DFT results

ordered In₀.₇₅Ga₀.₂₅P₀.₇₅Sb₀.₂₅ (Amm2), neutral P(Ga), 32-site supercell, all Δμ = 0 relative to the elemental phases by r2SCAN -> defect formation enthalpy ΔHf 2.42 eV